RuMo7 in P2/m; DFT (PBE); mean bond length between the Ru site and its 8 nearest neighbours 2.722 Å